Computed values

LaAg3Se3 (No. 148) / r2SCAN + SOC / thermoelectric power of the undoped crystal at 900 K: -537 μV/K
SrAuScSe3 (No. 11) / HSE06 + SOC / undoped Seebeck coefficient at room temperature in the density-of-states scattering model: -358 μV/K / undoped Seebeck coefficient at 600 K in the density-of-states scattering model: -166 μV/K / undoped Seebeck coefficient at 900 K in the density-of-states scattering model: -128 μV/K
Ag2ScInS4 (No. 82), temperature: 300 K / r²SCAN / cutoff frequency for 50% of the phonon heat transport: 22 cm⁻¹ / cutoff frequency for 90% of the phonon heat transport: 90 cm⁻¹
Sc5TeSe4 (No. 71) / r²SCAN / wavenumber shift per unit pressure of the highest-lying mode: 6.6 cm-1/GPa / mode gamma of the highest-energy phonon: 1.90 / minimum mode Grüneisen parameter for frequencies at or above 50 cm-1: -0.3 / bulk modulus (K): 82 GPa